First-principles data

When MnInAlS4 [I-4] is calculated with r²SCAN (remark: without LO-TO splitting), the top zone-centre optical mode is 430 cm^-1.